Simulation summary

Crystal, Symmetry, Method, Result, expt.
AlPd, "P2_13, cubic", r²SCAN, enthalpy of formation -0.9 eV/atom, AlPd (phase not stated): formation enthalpy -185 kJ/mol
NaAlBr4, Cmcm, "r2SCAN, of the electrons alone, at long wavelengths", optical anisotropy Δn 0.031; refractive index 1.652, -